SrBr2 (Fm-3m) (on the lattice of SrCl2) was studied in PBE0@PBE, where its theoretical band gap equals 6.10 eV. AlBP2 (P3m1) (+3% uniaxial strain along [1-100]) was studied in GW (G₀W₀@PBE), where its theoretical band gap equals 1.05 eV. Cu3Au-type Pt3Cd was studied in r²SCAN, where its theoretical band gap equals 0.00 eV. BaCu2S2 (I4/mmm) (+3% biaxial strain in the (001) plane, other dimensions held) was studied in GGA-PBE, where its theoretical band gap equals 0.53 eV. Experimentally, unstrained BaCu2S2 (phase not stated) has a band gap of 2.3 eV. Within r²SCAN, delafossite LaCuO2 is found to have a theoretical band gap of 2.78 eV. KTaS3 (Pm-3m) was studied in GGA-PBE, where its theoretical band gap equals 0.00 eV. Within HSE06@PBE, wurtzite AlN is found to have a theoretical band gap of 5.55 eV. In experiments on it, the band gap is 6.2 eV (wurtzite, 300 K, direct). Within TPSS, TiNbCN (Pmm2) is found to have a theoretical band gap of 0.00 eV.